crystal & case & functional & remark & surface density of contacts between the film's O and the electrode's Mo [per nm²] & smallest interatomic separation between film-side O and electrode-side Mo [angstrom] & average O(film)–Mo(electrode) contact distance [angstrom] & surface density of contacts between the film's Hf and the electrode's Mo [per nm²] & smallest interatomic separation between film-side Hf and electrode-side Mo [angstrom] & average Hf(film)–Mo(electrode) contact distance [angstrom] \\
\hline
polar Pca2_1 HfO$_2$(001) slab between the (110) faces of two molybdenum electrodes shorted together & 8 cation planes thick, bcc Mo strained to fit the film, abrupt single-domain model, polarization counted from cubic fluorite, with 1 O removed for each outermost cation at its top interface, polarized away from the top interface, at the interface that the polarization points toward & r²SCAN+rVV10 & not checked against measurements & 8.9 & 2.06 & 2.13 & 28.0 & 2.81 & 3.22 \\